First-principles data

| Compound | Symmetry | Functional | Calculated band-gap energy [eV] |
|---|---|---|---|
| BaOsGeO6 | P312, No. 149 | SCAN0 | 2.6 |